Computed values

formula	space group	system	expt.	method	remark	result
zinc-blende BP	F-43m	Cl substituting for P, 1 in 27	-	r2SCAN meta-GGA	-	lattice constant a 4.548 Å; mean distance from the doped site to its 4 nearest neighbours 2.227 Å; change in volume per atom 1.051 %
Ta₃WC₃	R3m, no. 160	-	-	r2SCAN meta-GGA	-	lattice constant a 3.086 Å; lattice constant c 30.57 Å
Ni2In3	P-3m1	Cr substituting for Ni, 1 in 12	-	r2SCAN meta-GGA	-	lattice constant a 4.403 Å; lattice constant c 5.335 Å; mean distance from the doped site to its 11 nearest neighbours 2.809 Å; change in volume per atom 1.795 %
Fe₄TiSi₃	P4/mmm, no. 123	-	-	r2SCAN meta-GGA	-	lattice constant a 3.924 Å; lattice constant c 5.552 Å
CoPd₃	P4/mmm, no. 123	Pt at the Pd position (next to 12 Pd), substituted fraction x = 1/24	-	DFT (PBEsol)	-	lattice constant a 2.695 Å; lattice constant c 7.523 Å; mean distance from the doped site to its 12 nearest neighbours 2.750 Å; change in volume per atom 0.107 %
ZrCuAl₂	C2/m, no. 12	-	-	r2SCAN meta-GGA	-	lattice constant a 9.148 Å; lattice constant b 5.281 Å; lattice constant c 8.518 Å
MoNi₂Si₃	Pmc2₁, no. 26	Fe at the Mo position, substituted fraction x = 1/4	-	r2SCAN meta-GGA	-	lattice constant a 3.404 Å; lattice constant b 8.597 Å; lattice constant c 5.163 Å; mean distance from the doped site to its 10 nearest neighbours 2.552 Å; change in volume per atom -1.457 %
calcium fluoride	Fm3̄m, no. 225	K at the Ca position, dopant: K, 25%	-	r2SCAN meta-GGA	-	lattice constant a 5.576 Å; mean distance from the doped site to its 8 nearest neighbours 2.553 Å; change in volume per atom 7.733 %
LaCu2Sb2Se2O4	Fmmm	Ag substituting for Cu, 1 in 6	-	r²SCAN+rVV10	doubtful: the cells may differ in a second way, such as a distortion that only some of them made, so their differences needn't come from the stated change	lattice constant a 5.531 Å; lattice constant b 5.680 Å; lattice constant c 24.32 Å; mean distance from the doped site to its 8 nearest neighbours 2.734 Å; change in volume per atom 4.617 %
Pt₇Cu	Fm3̄m, no. 225	Cd at the Cu position, substituted fraction x = 1/4	-	r2SCAN meta-GGA	-	lattice constant a 7.837 Å; mean distance from the doped site to its 12 nearest neighbours 2.820 Å; change in volume per atom 1.230 %
CsRb₂Ag₃Bi₂	R3̄m, no. 166	-	-	HSE06 hybrid DFT	-	lattice constant a 6.608 Å; lattice constant c 23.67 Å; density 5.817 g/cm³; mean distance to the nearest neighbour 3.235 Å; mean distance from Bi to its 3 nearest neighbours 2.799 Å
HfNi₂Cu	I4/mmm, no. 139	-	-	r2SCAN meta-GGA	-	lattice constant a 3.782 Å; lattice constant c 7.288 Å; density 11.45 g/cm³; mean distance to the nearest neighbour 2.626 Å; shortest distance between two atoms 2.626 Å
gallium nitride	P6̄m2, no. 187	-	GaN (wurtzite, P63mc): density 6.085 g/cm³	r²SCAN+rVV10	-	lattice constant a 3.204 Å; density 5.294 g/cm³; mean distance to the nearest neighbour 1.850 Å; mean distance from Ga to its 3 nearest neighbours 1.850 Å
zincblende mercury selenide	F4̄3m, no. 216	As at the Hg position, substituted fraction x = 1/16	-	r2SCAN meta-GGA	-	lattice constant a 6.202 Å; mean distance from the doped site to its 4 nearest neighbours 2.635 Å; change in volume per atom 0.926 %
MgSc₂Zr	P4/mmm, no. 123	Hf at the Zr position, substituted fraction x = 1/8	-	r2SCAN meta-GGA	-	lattice constant a 3.279 Å; lattice constant c 8.845 Å; mean distance from the doped site to its 12 nearest neighbours 3.201 Å; change in volume per atom -0.185 %
ZnOsF6	R-3	Ta substituting for Os, 1 in 4	-	r2SCAN meta-GGA	-	lattice constant a 5.040 Å; lattice constant c 13.95 Å; mean distance from the doped site to its 6 nearest neighbours 1.904 Å; change in volume per atom 1.663 %
U₃Pt₃Sn₄	I4̄3d, no. 220	-	-	DFT (PBEsol)	not the ground state	lattice constant a 9.555 Å
In₂GaN₃	P31m, no. 157	-	-	r2SCAN meta-GGA	-	lattice constant a 5.935 Å; lattice constant c 5.562 Å
Cu2CdSnSe4	Fmm2	-	Cu2CdSnSe4 (tetragonal, I-42m): density 5.76 g/cm³ (experimental)	DFT (PBEsol)	-	lattice constant a 8.222 Å; lattice constant b 8.228 Å; lattice constant c 11.39 Å; density 5.809 g/cm³; mean distance to the nearest neighbour 2.451 Å; mean distance from Cu to its 4 nearest neighbours 2.396 Å
InAl₂N₃	R3, no. 146	Si at the Al position (site 2 of 2), substituted fraction x = 1/8	-	r2SCAN meta-GGA	-	lattice constant a 5.627 Å; lattice constant c 15.78 Å; mean distance from the doped site to its 4 nearest neighbours 1.769 Å; change in volume per atom 0.021 %
Sc₃NO₃	P2₁/m, no. 11	H at the O position (site 3 of 3), substituted fraction x = 1/12	-	r2SCAN meta-GGA	-	lattice constant a 5.930 Å; lattice constant b 3.163 Å; lattice constant c 8.719 Å; mean distance from the doped site to its 5 nearest neighbours 2.271 Å; change in volume per atom 0.163 %
CaScBi₂	R3̄m, no. 166	Sb at the Bi position, substituted fraction x = 1/14	-	r2SCAN meta-GGA	-	lattice constant a 4.360 Å; lattice constant c 22.13 Å; mean distance from the doped site to its 6 nearest neighbours 3.063 Å; change in volume per atom -0.418 %
B2 PdCu	Pm3̄m, no. 221	Mo at the Cu position, substituted fraction x = 1/16	-	r2SCAN meta-GGA	-	lattice constant a 2.989 Å; mean distance from the doped site to its 8 nearest neighbours 2.590 Å; change in volume per atom 0.892 %
ordered GeS₀.₃₇₅Se₀.₅Te₀.₁₂₅	Pm, no. 6	-	-	r²SCAN+rVV10	-	lattice constant a 9.039 Å; lattice constant b 3.772 Å; lattice constant c 10.99 Å
LaScGa2	P4/mmm	-	-	r2SCAN meta-GGA	-	lattice constant a 3.551 Å; lattice constant c 7.121 Å
CaAgAsO₄	I4̄, no. 82	Sr at the Ca position, substituted fraction x = 1/4	-	r2SCAN meta-GGA	-	lattice constant a 5.701 Å; lattice constant c 7.778 Å; mean distance from the doped site to its 4 nearest neighbours 2.414 Å; change in volume per atom 1.358 %
Heusler TiCu₂Al	-	Li at the Al position, substituted fraction x = 1/8	-	DFT (PBEsol)	-	lattice constant a 5.949 Å; mean distance from the doped site to its 8 nearest neighbours 2.550 Å; change in volume per atom -0.421 %
Ba₃FeBi₂O₉	P3̄m1, no. 164	-	-	r2SCAN meta-GGA	-	lattice constant a 5.943 Å; lattice constant c 7.306 Å
Ca₆Mg₂N	Fm3̄m, no. 225	-	-	r2SCAN meta-GGA	-	lattice constant a 10.32 Å
Rb₃NiO₂	P4₂/mnm, no. 136	Co at the Ni position, substituted fraction x = 1/4	-	HSE06 hybrid DFT	-	lattice constant a 6.298 Å; lattice constant c 7.419 Å; mean distance from the doped site to its 2 nearest neighbours 1.752 Å; change in volume per atom 0.312 %
Ti₃TaN	Pm3̄m, no. 221	C at the N position, substituted fraction x = 1/8	-	r2SCAN meta-GGA	-	lattice constant a 4.169 Å; mean distance from the doped site to its 6 nearest neighbours 2.103 Å; change in volume per atom 0.430 %
ZrSnS3Te	Cm	-	-	r²SCAN+D3(BJ)	-	lattice constant a 6.479 Å; lattice constant b 3.738 Å; lattice constant c 12.38 Å; density 4.805 g/cm³; mean distance to the nearest neighbour 2.624 Å; mean distance from Sn to its 6 nearest neighbours 2.593 Å